{"formula": "W(110) (clean surface)", "case": "surface W atom (bonded to 10 W, and to Cl and Mo of the adsorbate; 0.1 Å above the adsorbate-free surface's top heavy atom; one of 2 alike) beside reacted MoCl5 (split into Cl2Mo (on W) and 3 × Cl (on W)), θ = 0.88 nm⁻²", "xc": "r²SCAN+rVV10", "remark": "other products may be lower", "min. W-W bond distance [Å]": 2.67, "longest W–W bond [Å]": 3.22, "W–Cl bond length to the adsorbate [Å]": 2.55, "W–Mo bond length to the adsorbate [Å]": 2.95}